Computed values

## CsEuAsS3 (P21/c), (100) surface plane
r2SCAN+rVV10 results
ionisation energy: 1.7 eV